Crystal; Functional; Remark; Segregation energy from its most stable site in bulk Ag (negative if bound) [eV]
grain boundary diffusion of H along the Σ5 (210)[001] symmetric tilt grain boundary in fcc Ag; RPBE; the same calculation in r2SCAN missed its lab check; -0.16